Simulation summary

[DFT (r2SCAN)] rhombohedral Ga3Ru8Fe4Ge (R-3m): iron 3d density of states at the Fermi energy per eV per iron atom = 0.30, ruthenium 4d density of states at the Fermi energy per eV per ruthenium atom = 0.79, gallium 4s density of states at the Fermi energy per eV per gallium atom = 0.026, gallium 4p density of states at the Fermi energy per eV per gallium atom = 0.11, germanium 4s density of states at the Fermi energy per eV per germanium atom = 0.022, germanium 4p density of states at the Fermi energy per eV per germanium atom = 0.11
[DFT (r2SCAN)] Ca5Zn4Sn (P4/mmm): calcium 3d density of states at the Fermi energy per eV per calcium atom = 0.54, zinc 3d density of states at the Fermi energy per eV per zinc atom = 0.005, tin 5s density of states at the Fermi energy per eV per tin atom = 0.043, tin 5p density of states at the Fermi energy per eV per tin atom = 0.52
[r2SCAN+rVV10] LaPdSb2 (P4/nmm): lanthanum 5d density of states at the Fermi energy per eV per lanthanum atom = 0.68, lanthanum 4f density of states at the Fermi energy per eV per lanthanum atom = 0.13, palladium 4d density of states at the Fermi energy per eV per palladium atom = 0.58, antimony 5s density of states at the Fermi energy per eV per antimony atom = 0.027, antimony 5p density of states at the Fermi energy per eV per antimony atom = 0.59
[r2SCAN+U] Ba3CrSb2O9 (P-3m1): barium 5d density of states at the Fermi energy per eV per barium atom = 0.001, chromium 3d density of states at the Fermi energy per eV per chromium atom = 0.31, antimony 5s density of states at the Fermi energy per eV per antimony atom = 0.16, antimony 5p density of states at the Fermi energy per eV per antimony atom = 0.026, oxygen 2p density of states at the Fermi energy per eV per oxygen atom = 0.035
[DFT (r2SCAN)] orthorhombic GaNi2Ca2 (Immm): calcium 3d density of states at the Fermi energy per eV per calcium atom = 0.23, nickel 3d density of states at the Fermi energy per eV per nickel atom = 0.39, gallium 4s density of states at the Fermi energy per eV per gallium atom = 0.037, gallium 4p density of states at the Fermi energy per eV per gallium atom = 0.63
[DFT (r2SCAN)] triclinic AgCu3 (P-1): copper 3d density of states at the Fermi energy per eV per copper atom = 0.090, silver 4d density of states at the Fermi energy per eV per silver atom = 0.050
[DFT (r2SCAN)] tetragonal Tl3TcSc4 (P4/mmm): scandium 3d density of states at the Fermi energy per eV per scandium atom = 0.79, technetium 4d density of states at the Fermi energy per eV per technetium atom = 0.47, thallium 6s density of states at the Fermi energy per eV per thallium atom = 0.030, thallium 6p density of states at the Fermi energy per eV per thallium atom = 0.24
[DFT (r2SCAN)] Sc7Mg2 (P-31m): scandium 3d density of states at the Fermi energy per eV per scandium atom = 0.95
[DFT (r2SCAN)] orthorhombic Ni7Ce2P4 (Pmn21): cerium 5d density of states at the Fermi energy per eV per cerium atom = 0.44, cerium 4f density of states at the Fermi energy per eV per cerium atom = 2.01, nickel 3d density of states at the Fermi energy per eV per nickel atom = 0.65, phosphorus 3p density of states at the Fermi energy per eV per phosphorus atom = 0.32
[DFT (r2SCAN)] cubic InPt4Pr (F-43m): praseodymium 5d density of states at the Fermi energy per eV per praseodymium atom = 0.33, platinum 5d density of states at the Fermi energy per eV per platinum atom = 0.42, indium 5s density of states at the Fermi energy per eV per indium atom = 0.043, indium 5p density of states at the Fermi energy per eV per indium atom = 0.58
[r2SCAN+rVV10] orthorhombic TlSr2N (Cmcm): strontium 4d density of states at the Fermi energy per eV per strontium atom = 0.20, thallium 6s density of states at the Fermi energy per eV per thallium atom = 0.025, thallium 6p density of states at the Fermi energy per eV per thallium atom = 0.87, nitrogen 2p density of states at the Fermi energy per eV per nitrogen atom = 0.22
[DFT (r2SCAN)] orthorhombic Zn9Ir4Ti11 (Cmmm): titanium 3d density of states at the Fermi energy per eV per titanium atom = 0.67, iridium 5d density of states at the Fermi energy per eV per iridium atom = 0.16, zinc 3d density of states at the Fermi energy per eV per zinc atom = 0.011
[DFT (r2SCAN)] orthorhombic Ir2Ru3W3 (Pmmm): tungsten 5d density of states at the Fermi energy per eV per tungsten atom = 0.48, ruthenium 4d density of states at the Fermi energy per eV per ruthenium atom = 0.79, iridium 5d density of states at the Fermi energy per eV per iridium atom = 0.42
[DFT (r2SCAN)] orthorhombic IrBaGe2 (Cmcm): barium 5d density of states at the Fermi energy per eV per barium atom = 0.43, iridium 5d density of states at the Fermi energy per eV per iridium atom = 0.53, germanium 4s density of states at the Fermi energy per eV per germanium atom = 0.039, germanium 4p density of states at the Fermi energy per eV per germanium atom = 0.44
[DFT (r2SCAN)] orthorhombic PdTbGe (Imm2): terbium 5d density of states at the Fermi energy per eV per terbium atom = 0.42, palladium 4d density of states at the Fermi energy per eV per palladium atom = 0.21, germanium 4s density of states at the Fermi energy per eV per germanium atom = 0.015, germanium 4p density of states at the Fermi energy per eV per germanium atom = 0.40
[r2SCAN+rVV10] SnIr2Te6 (C2/m): tin 5s density of states at the Fermi energy per eV per tin atom = 0.21, tin 5p density of states at the Fermi energy per eV per tin atom = 0.090, iridium 5d density of states at the Fermi energy per eV per iridium atom = 0.37, tellurium 5s density of states at the Fermi energy per eV per tellurium atom = 0.028, tellurium 5p density of states at the Fermi energy per eV per tellurium atom = 0.37